strontium- and tantalum-codoped HfO2, space group Pbcn (No. 60), cation-site fractions 3.12% Sr and 6.25% Ta, no applied stress, one SQS realization with cell contents Hf29Ta2SrO64 / r2SCAN+rVV10 (remark: not checked against measurements) / energy relative to the polar Pca21 phase 58.3 meV per formula unit
AlCl3 adsorbed on Al-terminated θ-CuAl2(001) precovered with 2.2 hfac per nm², 1.83 nm² cell, hfac: hexafluoroacetylacetonate / optB88-vdW//rev-vdW-DF2 (remark: the same calculation in rev-vdW-DF2 missed its lab check on clean surfaces; the layer rearranges into a lower form than its reference; the search may have missed a lower arrangement of the layer) / adsorption energy (negative if bound) -1.38 eV
amorphous SiO2 with 4.1 OH per nm², band of the O-H stretch of hydrogen-bonded OH bonded to Si (one mode per cell) at the reacting site after the step O-H* + O-MoOCl3* → (O)2MoOCl2* + HCl (earlier: MoOCl4 binds at O-H and loses Cl as HCl), 1.5 nm² cell / DFT-PBEsol (remark: not checked against measurements; one small patch, and a learned potential made the glass; another conformer than in r2SCAN+rVV10; the product may have lower forms) / infrared intensity (per cell, field normal to the surface) 82 km/mol
2H-MoS2 (P63/mmc) with N on 2.08% of the S sites (7.7×10²⁰ cm⁻³), bulk layered crystal, periodic array of neutral dopants, at the undoped r2SCAN+rVV10 lattice, no spin-orbit coupling / r2SCAN on r2SCAN+rVV10 geometries (remark: not checked against measurements) / Fermi level below the valence band edge (undoped host with as many holes in jellium) 0.380 eV
bare α-Al2O3(0001), ordered monolayer of the phosphonic acid C6H2F5O3P (R-PO(OH)2 → RPO3H* + H*, R = pentafluorophenyl, H* on a surface anion), 3.41 molecules per nm², 2 per cell / rev-vdW-DF2 (remark: this kind of calculation missed its lab check; such changes were mostly too negative; protons moved, so the layer isn't quite the equation's product; includes a rearrangement of the surface) / change in work function on coating (the step in the vacuum level, with no band bending) 1.30 eV
amorphous phase of In-Ga-Zn-O with 1:3:6 cation stoichiometry, O atom (bonded to 2 Ga and 1 Zn; 2.91 Å from the defect) at an O vacancy (charge +2; the missing O was bonded to 2 Ga and 1 Zn; nearest metals Ga at 2.0 Å, Zn at 2.5 Å, Zn at 3.1 Å, Ga at 3.2 Å and Zn at 3.4 Å) / HSE06 on r2SCAN geometries (remark: such values missed their lab check; a learned potential made the glass; includes a lasting rearrangement of the glass) / quadrupole coupling C_Q of ¹⁷O -3.93 MHz
amorphous phase of In-Ga-Zn-O with 1:3:2 cation stoichiometry, O atom (bonded to 2 In, 1 Ga and 1 Zn; 2.82 Å from the defect) at interstitial H (charge +1; as a hydroxyl; nearest metals Zn at 2.3 Å, In at 2.6 Å, Ga at 2.8 Å, Zn at 2.9 Å and Ga at 2.9 Å) / DFT (r2SCAN) (remark: such values missed their lab check; a learned potential made the glass; includes a lasting rearrangement of the glass) / quadrupole coupling C_Q of ¹⁷O 3.01 MHz / field-gradient asymmetry η 0.81
hydroxylated β-Ga2O3(010) with 5.8 μ1-OH and 5.8 μ-OH per nm², etch step *Ga + *OH + HF(g) + H2O(g) → *Ga-F + H2O(g) + H2O(g) (HF turning OH into H2O, with H2O as the proton's relay), lateral cell size: 1.37 nm² / r2SCAN+rVV10 (remark: not checked against measurements; a barrierless path may exist; a higher saddle may lie on the way; the saddle covers only a later part of the step) / activation barrier (from the start of the path) 0.03 eV / transition-state energy (relative to the separated reactants) -1.82 eV
monoclinic HfO2 (#14), substitutional lead on the hafnium site, charge +1, spin 1/2, about C1 symmetry, nucleus: O with 3 Hf at 2.04 to 2.16 Å, 2.66 Å from the atom with the most spin / DD-PBE0 on HSE06 geometries / isotropic ¹⁷O hyperfine coupling a -10.6 MHz / axial ¹⁷O hyperfine coupling b (A∥ = a + 2b) -12.6 MHz / net spin on the atom (in its Voronoi cell) 0.074 electrons
MoP (P-6m2), Mg migration by the interstitial mechanism / DFT (r2SCAN) / Bader charge of Mg (in the lowest state) 1.54 e / magnetic moment of Mg (in the lowest state) 0 μB / relaxation volume (in the lowest state) 16.9 Å³ / shortest Mg-P distance (in the lowest state) 2.17 Å / shortest Mg-Mo distance (in the lowest state) 2.53 Å
transition state for N diffusion into Co/Si-terminated CoSi(100), most weakly bound N adatom at a coverage of 5.1 atoms/nm² (4 per cell), the rest remaining adsorbed, between its most stable surface site and its most stable subsurface site within 2.15 Å of the surface / rev-vdW-DF2 (remark: the saddle leads to a state with a displaced host atom) / height of N above the clean surface's top atoms 0.34 Å / distance from N to the nearest Si 1.72 Å / distance from N to the nearest Co 1.99 Å / distance from N to the nearest other N of the layer 2.65 Å / Bader charge of N -1.76 e
aqueous-phase Si–O bond scission in the SiO2 cluster model Si(OH)F2-OSi(OH)3 by HF in the presence of HCl, 1 M pre-complexed etchant, +3 explicit H2O, associative route / LC-ωPBE-D3(BJ)/SMD//B3LYP-D4 (remark: this method missed its lab check; the change with temperature is unreliable) / log10 of the Eyring rate per bond in s⁻¹ (80 °C, 1 mol/L of preassociated etchant) 5.2
clean RuO2(110) surface, ordered monolayer of the alcohol C12H26O (R-OH → RO* + H*, R = dodecyl, H* on a surface anion), molecular coverage 5.1 nm⁻², 2 per periodic cell / optB88-vdW on rev-vdW-DF2 geometries (remark: not checked against measurements; r2SCAN+rVV10's magnetism here may be an artefact; protons moved, so the layer isn't quite the equation's product; without spin, though the layer may be magnetic) / reaction energy per molecule (from the uncoated surface and the gas, negative if favourable) -2.78 eV
gaseous Si(nPr)Cl2, name: dichloro(propyl)silicon / binary-encounter-Bethe (BEB) theory on G0W0 levels//ωB97X-D3(BJ) (remark: this method missed its lab check) / peak total electron-impact ionization cross section 18.8 Å²
β-Si3N4(0001) slab capped with 6.0 OH/nm² and 6.0 NH/nm², etch step (*N)2SiF2 + HCl(g) → (*N)SiClF2 + *NH (HCl breaking the Si-N back bond; once the site has reacted with 1 HF; the site also has a dative bond to *NH2), lateral cell size: 1.50 nm² / HSE06-D3(BJ)//r2SCAN+rVV10 (remark: not checked against measurements; a proton is already shared or passed in the adsorbed state; other bonds change too; the surface is metastable, as it has a lower form) / adsorption energy before reaction (negative if bound) -0.65 eV
clean platinum (111) surface, ordered monolayer of the thiol C6H5F9S (R-SH → RS* + ½ H2, R = 1H,1H,2H,2H-perfluorohexyl), molecular coverage 3.75 nm⁻², 1 per periodic cell / rev-vdW-DF2 (remark: not checked against measurements) / reaction energy per molecule (from the uncoated surface and the gas, negative if favourable) -1.99 eV / reaction energy per area (from the uncoated surface and the gas, negative if favourable) -7.5 eV/nm² / work function of the uncoated surface 5.97 eV